{"compound": "tetragonal CdCuCs₂Br₆", "space_group": "I4/mmm, No. 139", "method": "r2SCAN+U+rVV10", "average partial charge on cesium by Bader partitioning [e]": 0.86, "average partial charge on copper by Bader partitioning [e]": 0.82, "average partial charge on cadmium by Bader partitioning [e]": 1.06, "average partial charge on bromine by Bader partitioning [e]": -0.60}